crystal  symmetry  theory  formation energy from the elements [eV atom⁻¹]
orthorhombic TiCuGe  Pnma  r²SCAN  -0.46
orthorhombic ZnBe2S3  Cmc21  r2SCAN+rVV10  -1.14
cubic Ni12Ga4N3  Im-3m  r²SCAN  -0.18
KCoO2  P4/nmm  r2SCAN+U  -1.44
In2Al5N4  P3m1  r²SCAN  -1.05
GdLu2H3O3  Imm2  r²SCAN  -2.44
InBO3  Cmcm  r2SCAN+rVV10  -2.28
tetragonal PtCuAl4  P4/mmm  r²SCAN  -0.59